rev-vdW-DF2 gives HF* on γ-TiAl(110) with Al termination (remark: some starts fell apart, so it may be short-lived) a fluorine–hydrogen bond length in the adsorbate of 0.95 Å.